| crystal | case | functional | remark | r(C···H) of the scissile bond in the transition structure [Å] | transition-state imaginary-mode wavenumber with immobile slab atoms, sign dropped [cm-1] | q<sub>ads</sub>(TS), net Bader charge [e] | E<sub>ZPE</sub>(TS) − E<sub>ZPE</sub>(IS) [eV] |
|---|---|---|---|---|---|---|---|
| reaction IrCp(CO)2* → Ir(cyclo[CCHCHCHCH])(CO)2* + H* on Ir(211) precovered with 7.7 NH per nm² | 1.82 nm² cell | rev-vdW-DF2 | - | 1.44 | 650 | -0.62 | -0.15 |
| bond-breaking step Mo(CH<sub>2</sub>CHCH<sub>2</sub>)<sub>4</sub>* → Mo(CH<sub>2</sub>CHCH<sub>2</sub>)<sub>3</sub>(CH<sub>2</sub>CHCH)* + H* on oxygen-precovered molybdenum (110), 11.4 O nm⁻² | 1.75 nm² cell | rev-vdW-DF2 | the layer has a lower arrangement that the search missed; the layer rearranges into a higher form than its reference, and a lower one may exist; a lower path may have been missed | 1.68 | 1000 | -0.47 | -0.28 |
| cyclo[CCH<sub>2</sub>CH<sub>2</sub>CHCCH<sub>2</sub>CHCH]* → cyclo[CCH<sub>2</sub>CHCHCCH<sub>2</sub>CHCH]* + H* on Rh(100) | - | rev-vdW-DF2 | - | 1.39 | 500 | -0.41 | -0.15 |
| the reaction Zr(C2H5)I3* → Zr(C2H4)I3* + H* on Al-terminated D023-ZrAl3(110) | - | rev-vdW-DF2 | the barrier may be too low, as DFT didn't follow the whole path | 1.60 | 579 | -1.16 | -0.13 |
| elementary step Ru(CH<sub>2</sub>CHCHCH<sub>2</sub>)(CO)<sub>3</sub>* → Ru(CH<sub>2</sub>CHCHCH)(CO)<sub>3</sub>* + H* on CH<sub>2</sub>CHCHCH<sub>2</sub>-covered Ru(0001) with 1.9 preadsorbed CH<sub>2</sub>CHCHCH<sub>2</sub> per nm² | 1.59 nm² cell | rev-vdW-DF2 | - | 1.56 | 818 | -1.51 | -0.14 |